Computed values

We ran HLE17 on K₂InGaS₄ [#82] and found that its hole mass (harmonic mean over directions) is 1.159 m_e.

When Ra₄TeSeF₄ [#65] is calculated with optB88-vdW (remark: doubtful), the hole mass (harmonic mean over directions) is 0.739 m_e.

We ran DFT (PBEsol) on PbSi₅C₆ [#25] and found that its hole mass (harmonic mean over directions) is 0.694 m_e, its shear modulus (Hill average) is 154.4 GPa, its Young's modulus (Hill average) is 367.1 GPa, its Poisson's ratio (Hill average) is 0.189 and its longitudinal speed of sound in a polycrystal is 8.878 km/s.

When Sr₂Zr₃O₈ [#12] is calculated with r2SCAN meta-GGA, the hole mass (harmonic mean over directions) is 2.255 m_e and the highest zone-centre vibration of the computed cell is 646.4 cm⁻¹.

When CsKRbBiF₆ [#146] is calculated with rMS-RPBEl (remark: doubtful), the hole mass (harmonic mean over directions) is 4.458 m_e.

When LiInS₂ [#140] is calculated with r2SCAN meta-GGA, the hole mass (harmonic mean over directions) is 0.734 m_e.

We ran vdW-DF on Sr₂SnPbO₆ [#8] (remark: doubtful) and found that its hole mass (harmonic mean over directions) is 4.292 m_e.

When In2Ga2AlAs5 [Imm2] is calculated with r2SCAN meta-GGA, the hole mass (harmonic mean over directions) is 0.348 m_e.

When RbBeSb [#187] is calculated with r2SCAN meta-GGA, the hole mass (harmonic mean over directions) is 0.299 m_e.

When InGaB2N4 [I-42m] is calculated with r2SCAN+rVV10, the hole mass (harmonic mean over directions) is 0.480 m_e.

We ran r2SCAN+D3(BJ) on POBr [#129] and found that its hole mass (harmonic mean over directions) is 0.549 m_e.

We ran r2SCAN meta-GGA on CdInPSe [R3m] and found that its hole mass (harmonic mean over directions) is 0.179 m_e.

We ran PBEsol+U on ZnTiF₆ [#225] (remark: doubtful) and found that its hole mass (harmonic mean over directions) is 1.198 m_e.

When NaBeAs [#129] is calculated with WC, the hole mass (harmonic mean over directions) is 0.270 m_e.

When Sb₂SnSe₅ [#1] is calculated with SCAN+rVV10 (remark: doubtful), the hole mass (harmonic mean over directions) is 1.044 m_e.

When CsNaH2 [R3m] is calculated with r2SCAN meta-GGA (remark: doubtful), the hole mass (harmonic mean over directions) is 0.940 m_e.

We ran r2SCAN meta-GGA on Ag₃NbS₄ [#217] and found that its hole mass (harmonic mean over directions) is 1.018 m_e.

We ran DFT-LDA on Cs₂KNaOI₂ [#71] (remark: doubtful) and found that its hole mass (harmonic mean over directions) is 2.485 m_e.

We ran TASK on Mg₂HgSTe₂ [#44] and found that its hole mass (harmonic mean over directions) is 0.473 m_e.

When NbRuP [#216] is calculated with r2SCAN meta-GGA, the hole mass (harmonic mean over directions) is 0.600 m_e.

We ran DFT-LDA on PbHg₃ZnTe₅ [#160] (remark: doubtful: the gap is so narrow that the bands may be inverted) and found that its hole mass (harmonic mean over directions) is 0.124 m_e.

We ran r2SCAN meta-GGA on KBaSrO6I [R3] (remark: doubtful) and found that its hole mass (harmonic mean over directions) is 3.409 m_e.

When Li₂Bi₂O₂SSe [#99] is calculated with r2SCAN meta-GGA (remark: doubtful), the hole mass (harmonic mean over directions) is 0.789 m_e.

We ran r2SCAN meta-GGA on Ba₄Cu₂AsP [#10] (remark: doubtful: two programs disagree under PBEsol) and found that its hole mass (harmonic mean over directions) is 1.879 m_e.

When Zn₂GeTe₄ [#82] is calculated with r2SCAN meta-GGA, the hole mass (harmonic mean over directions) is 0.219 m_e.

We ran DFT (PBEsol) on Ca₃Te₂Se [#71] and found that its hole mass (harmonic mean over directions) is 0.328 m_e, its shear modulus (Hill average) is 27.97 GPa, its Young's modulus (Hill average) is 69.15 GPa, its Poisson's ratio (Hill average) is 0.236 and its longitudinal speed of sound in a polycrystal is 4.333 km/s.

When CdBe₃SeTe₃ [#38] is calculated with mBEEF, the hole mass (harmonic mean over directions) is 0.332 m_e.

We ran HSE06 hybrid DFT on In₅GaP₂Sb₄ [#8] (remark: doubtful: the gap is so narrow that the bands may be inverted) and found that its hole mass (harmonic mean over directions) is 0.060 m_e.

We ran r2SCAN meta-GGA on Pb₅S₃Te₂ [#119] and found that its hole mass (harmonic mean over directions) is 0.342 m_e.

We ran r2SCAN+rVV10 on SnCdSeTe [#186] and found that its hole mass (harmonic mean over directions) is 0.299 m_e.

When Li₃YAs₂ [#164] is calculated with r2SCAN meta-GGA, the hole mass (harmonic mean over directions) is 0.286 m_e.

When CsGaBr3 [P-1] is calculated with DFT (PBEsol) (remark: doubtful), the hole mass (harmonic mean over directions) is 1.279 m_e.